First-principles data

Compound; Space group; Functional; Result
C5H17N2NaO11P2; P-1; r2SCAN+rVV10; "minimum oxygen–hydrogen bond distance d_min 0.97 Å; minimum nitrogen–hydrogen bond distance d_min 1.04 Å; minimum carbon–hydrogen bond distance d_min 1.08 Å; d_NN(C–C) 1.37 Å; minimum carbon–oxygen bond distance d_min 1.42 Å; minimum phosphorus–oxygen bond distance d_min 1.50 Å"
Y2ZnAl3; Fmmm; DFT-r2SCAN; "minimum zinc–aluminum bond distance d_min 2.55 Å; minimum yttrium–aluminum bond distance d_min 3.14 Å"
Dy3Au3Sb4; I-43d; DFT-r2SCAN; "minimum gold–antimony bond distance d_min 2.78 Å; minimum dysprosium–gold bond distance d_min 3.02 Å"
Na3Ga3VO8; C2/m; r2SCAN+U; "minimum vanadium–oxygen bond distance d_min 1.89 Å; minimum gallium–oxygen bond distance d_min 1.99 Å; minimum sodium–oxygen bond distance d_min 2.35 Å"